At the r2SCAN+rVV10 level, a single Ni adatom on monolayer MoS2 shows a distance to the nearest S atom (at its lowest site) of 2.10 Å, a height above the clean surface's outermost atom (at its lowest site) of 0.96 Å, a Bader charge (at its lowest site) of 0.41 e and a magnitude of its Hirshfeld spin moment (at its lowest site) of 0.00 μB.